Computed values

formula & space group & case & theory & remark & result \\
\hline
Na$_5$MnO$_4$ & Pmn2$_1$ & N$_\text{O}$ (site 1 of 3), 12.5% N-doped & HSE03 & - & computed gap between filled and empty levels 1.625 eV; net spin moment of the cell 7 μB; largest spin moment on one atom 3.628 μB \\
CuAu-ordered Ga$_2$PAs & P-4m2 & P$_\text{i}^{0}$, 32-atom supercell, elemental reference states & PET-OMat-S (machine-learned potential) & - & formation energy 2.88 eV \\
diamond-cubic Ge(111) & - & H-terminated 6.7 Å slab & r2SCAN meta-GGA & - & electron affinity 3.99 eV \\
Pb$_2$GeSn & Pmm2 & - & DFT (PBEsol) & - & volume 34.4 Å³ per atom \\
AlBP2 & P-4m2 & - & CHGNet 0.3.0 (machine-learned potential) & doubtful: the cell and its end members may not have kept one structure & energy of mixing from BP and AlP in the F-43m structure 119.2 meV/atom \\
TlYS2 & R-3m & (11-20) surface, 4.0 Å film & WC & doubtful: it includes the strain energy of another functional's geometry & surface energy 0.53 J/m² \\
CaAg(001) & Cmcm & d$_{slab}$ = 9.1 Å & r2SCAN meta-GGA & - & surface energy 0.73 J/m² \\
W$_3$MoSi$_8$ & Cmmm & - & DFT (PBE) & - & formation energy -0.38 eV per atom \\
InAl$_2$N$_3$(11-20) & P3m1 & d$_{slab}$ = 6.5 Å & DFT (PBE) & - & surface energy 1.51 J/m² \\
SnSi$_2$CGe$_2$ & P1 & N$_\text{C}$ (3-fold site), 1/6 substitution & PET-OMat-S (machine-learned potential) & - & substitution energy -1.23 eV \\
NiSi & - & (001)-cut slab, ~11 Å thick & DFT (PBEsol) & - & density of states within about 0.2 eV of the Fermi level 0.405 states/eV per atom \\
monoclinic InSe & C2/m & 2D slab, number of layers: 3 & r²SCAN+D3(BJ) & - & mean distance to the nearest neighbour 2.667 Å; height between the outermost atoms 12.69 Å \\
AlGaP2 & P-4m2 & - & DFT (PBE) & - & energy of mixing from GaP and AlP in the F-43m structure 3.263 meV/atom \\
HP3-SiS$_2$ & - & - & HSE06 hybrid DFT & - & computed band gap 4.33 eV \\
B20 PtAl & P2$_1$3 & - & DFT (PBE) & doubtful & density of states within about 0.2 eV of the Fermi level 0.183 states/eV per atom \\
AgCuAl$_3$(11-20) & P3m1 & d$_{slab}$ = 4.2 Å & DFT (PBEsol) & - & work function 4.45 eV \\